DFT results

octafluorocyclobutane adsorbed on bare α-Al2O3(0001), coverage 0.73 per nm², intact by r2SCAN+rVV10 -> shortest bond from adsorbate F to surface Al 2.06 Å, largest change in C-F bond length on adsorption 0.044 Å
XeF2 adsorbed on bare NiAl(110), coverage 1.08 per nm², reacted: split into Xe (unbound) and 2 × F (on Al), 2 Xe-F bonds opened by vdW-DF2 -> shortest bond from adsorbate F to surface Al 1.89 Å